Crystal  Space group  Theory  Computed band gap [eV]
Ni3Ge2  Pmma  BEEF-vdW  0.0